{"formula": "Ta3Nb5N8", "sg": "Pm", "case": "neutral missing N atom (v(N)) (site 3 of 4), 32 atoms/cell", "xc": "GGA-PBEsol", "average outward displacement of the defect's nearest neighbors [angstrom]": -0.005, "displacement d_max of the most displaced host atom [angstrom]": 0.043}
{"formula": "CdZnSeTe", "sg": "R3m", "case": "neutral missing Te atom (v(Te)), 28 atoms/cell", "xc": "GGA-PBE", "average outward displacement of the defect's nearest neighbors [angstrom]": -0.102, "displacement d_max of the most displaced host atom [angstrom]": 1.442}